Computed values

When B on C's site next to B on Si's site in 4H-SiC (P63mc) (4H polytype, charge -1, spin 1/2, on the hexagonal site of Si and the quasi-cubic site of C, about Cs symmetry, nucleus: Si with 4 C at 1.89 to 1.92 Å, 3.05 Å from the atom with the most spin) is calculated with HSE06 hybrid DFT (remark: the isotropic part lacks core polarization), the ²⁹Si Fermi contact term is -10.8 MHz and the b(²⁹Si) (A∥ = a + 2b) is -2.38 MHz.
We ran r2SCAN with half a core hole on an O atom (neighbours Ga at 1.86 Å (which has 4 O), Ga at 1.88 Å (4 O), In at 2.16 Å (5 O)) in low-density a-InGaZnO₄ (ρ = 4.75 g/cm³) (defect-free quenched configuration #2, spectral broadening 1 eV, measured ZnO peak used as the energy calibration standard) (remark: not checked against measurements; a learned potential made the glass) and found that its absolute height of the 1st of 2 peaks in the oxygen K-edge absorption spectrum is 1.36 Mb and its O K-edge XANES peak height (absolute cross section, 2nd of 2 peaks) is 1.15 Mb.
We ran r2SCAN-D4//ωB97X-D3(BJ) on the metathesis reaction SnCl₄ + BH₃ → SnHCl₃ + BH₂Cl in the gas phase (remark: not checked against measurements) and found that its enthalpy change of the reaction at 298 K is -32.4 kJ mol⁻¹.
When Sb(N) in β-silicon nitride (N site surrounded by 3 Si atoms averaging 1.74 Å away, m_tot(q = -1) = 1 μB, m_tot(q = -2) = 0 μB, q = -2 not in its ground-state configuration) is calculated with r2SCAN meta-GGA (remark: it has rearranged away from the named sites; one charge is never the lowest (negative U); from an extrapolated curve; such barriers missed their lab check, and real ones can be far lower), the classical hole capture barrier at charge -2 from the configuration coordinate diagram is 1.13 eV.